Computed values

Q: What does the Bethe-Salpeter equation (on r2SCAN's bands) give for scheelite-type PbWO4?
A: The first bright exciton's total oscillator strength is 5.20 per nm³, the energy of the lowest singlet exciton relative to the lowest triplet is 132.7 meV, the BSE-calculated electron–hole binding energy of the lowest-lying spin-singlet exciton is 0.572 eV and the splitting between the lowest singlet and the lowest bright exciton is 0.000 meV.

Task: estimate the HSE06 result for Tl4Sn2SiO3(PO4)2 [P21, no. 4].
Answer: theoretical smallest valence-to-conduction band separation at the same k-point 3.21 eV

Q: What does r2SCAN+U give for RaAgCoF6 [F-43m, no. 216]?
A: The average volume per atom is 14.5 Å3/atom.

Q: What does r2SCAN give for Y3TcRuSi3 [Cmc21]?
A: The average volume per atom is 19.5 Å3/atom.

Q: What does isotropic Eliashberg theory in PBEsol give for BaPtGe2 [Cmcm, no. 63]?
A: The superconducting critical temperature Tc from the isotropic Eliashberg equations is 2.1 K.

Task: estimate the r2SCAN result for Sc2PbH2 [P63/mmc, no. 194].
Answer: net spin moment 0.00 μB/atom

Task: estimate the HSE06 result for Cs2PbGeCl6 [Pc, no. 7].
Answer: theoretical Eg 2.71 eV

Q: What does r2SCAN+rVV10 give for Rb3Ca2Cl7 [I4/mmm, no. 139]?
A: The net spin moment is 0.00 μB/atom.

Q: What does r2SCAN with independent particles and optB86b-vdW's gap, at long wavelengths give for TeI3Br [Immm, no. 71]?
A: The Δn(ω→0) in the IPA is 1.343 and the independent-particle refractive index in the long-wavelength limit is 4.24.

Q: What does PET-MAD scaled to r2SCAN, in a cluster expansion on structures that the potential relaxed and DFT didn't give for Sc2TcAg2 [I4/mmm, no. 139] (pair: Ag Tc) (remark: or higher)?
A: The order–disorder transition temperature from an MLIP-based cluster expansion scaled to DFT is 4000 K and the complete disordering temperature (MLIP-based cluster expansion, scaled to DFT) is 4000 K.

Q: What does r2SCAN with independent particles and HSE06's gap, at 589 nm give for NaNbMoO6 [R3, no. 146]?
A: The Δn at 589 nm (for hν < direct Eg) is 0.202 and the index of refraction at λ = 589 nm (if hν is below the direct bandgap) is 2.35.

Q: What does r2SCAN give for 3R-NbS2 [R3m]?
A: The average volume per atom is 20.7 Å3/atom.

Task: estimate the HSE06 result for GeSi2O6 [C2, no. 5].
Answer: theoretical Eg 6.82 eV

Q: What does r2SCAN+rVV10 give for MgIn2Se4 [Imma, no. 74]?
A: The formation energy is -0.91 eV/atom.

Q: What does r2SCAN give for Li6Hg [R-3, no. 148]?
A: The average volume per atom is 18.4 Å3/atom.

Q: What does r2SCAN give for YMgPdSn [F-43m, no. 216]?
A: The planar-surface αs is 47 %, the localized surface plasmon resonance quality factor −ε1/ε2 at 633 nm is 0.00, the 633 nm reflectivity is 55 %, the daylight transmittance at a film thickness of 10 nm is 24 %, the polarization contrast in reflectance at 633 nm is 0 points and the mean interband contribution to Im ε between 800 and 2500 nm is 10.3.

Task: estimate the r2SCAN result for beta-SbO2 [C2/c].
Answer: formation energy -1.50 eV/atom
When Sb2O4 (cervantite, Pna21) is measured, the formation enthalpy is -907.5 kJ/mol (298.15 K).

Q: What does r2SCAN give for BaNi2Te2 [I4/mmm, no. 139]?
A: The formation energy is -0.72 eV/atom.

Q: What does r2SCAN+rVV10, for the best-conducting or the mean polarisation give for LiIn3 [Pm-3m, no. 221]?
A: The lowest plasmon energy for the electric field along the most conductive direction or averaged over directions is 11.41 eV.

Q: What does r2SCAN+rVV10 give for Ca3Mg2P8 [C2/m, no. 12]?
A: The net spin moment is 0.00 μB/atom.

Task: estimate the r2SCAN result for Pd5InSb [P4/mmm, no. 123].
Answer: formation energy -0.51 eV/atom

Task: estimate the r2SCAN result for SeO3 [R-3c].
Answer: density 5.54 g/cm³, E_compound − E_competing phases 350 meV per atom and E_coh 2.95 eV/atom
Experimentally, SeO3 (P-421c) has a density of 3.44 g/cm³.

Task: estimate the r2SCAN result for KNb2O5 [I41/amd].
Answer: average volume per atom 12.5 Å3/atom

Task: estimate the PBEsol result for CaAu3P2 [P63/mmc, no. 194] (wavelength: 633, thickness: 10).
Answer: yellowness (b*) -2, C* 5, planar-surface αs 55 %, daylight transmittance at a film thickness of 10 nm 35 %, hyperbolic window width ΔE 0.18 eV and polarization contrast in reflectance at 633 nm 8 points

Q: What does r2SCAN give for TiGa2Ge [I-4m2]?
A: The average volume per atom is 15.6 Å3/atom.

Task: estimate the r2SCAN result for CsCo2TaSe6 [Cm, no. 8] (nonmagnetic calculation).
Answer: theoretical smallest valence-to-conduction band separation at the same k-point 0.71 eV

Task: estimate the r2SCAN result for La6CuZn [P4/mmm, no. 123].
Answer: formation energy -0.13 eV/atom

Task: estimate the r2SCAN result for PbSiO4 [I41/amd, no. 141].
Answer: average volume per atom 11.6 Å3/atom

Q: What does the Bethe-Salpeter equation (on r2SCAN's bands) give for KTlCuCl3 [Cmcm, no. 63]?
A: The first bright exciton's total oscillator strength is 0.36 per nm³, the energy of the lowest singlet exciton relative to the lowest triplet is 220.4 meV, the lowest bright exciton oscillator strength for optimally polarised light is 1.1 per nm³, the BSE-calculated electron–hole binding energy of the lowest-lying spin-singlet exciton is 0.517 eV and the splitting between the lowest singlet and the lowest bright exciton is 81 meV.

Task: estimate the r2SCAN, of the electrons alone, at long wavelengths result for KNa2B3O6 [P-1, no. 2].
Answer: index of refraction (n) 1.521 and optical anisotropy Δn 0.098

Task: estimate the r2SCAN+rVV10 result for Cs3Li2SnAs3 [P-62m, no. 189].
Answer: density 4.24 g/cm³, E_compound − E_competing phases 43 meV per atom and E_coh 2.65 eV/atom

Task: estimate the r2SCAN result for NaBaBr3 [Pnma, no. 62] (temperature: 300).
Answer: 4ph scattering rate Γ_4ph normalised by the total rate for heat-carrying modes at room temperature (BTE with r2SCAN force constants) 26 % and phonon MFP at 50% of cumulative κL at room temperature from the Boltzmann transport equation with r2SCAN 2.5 nm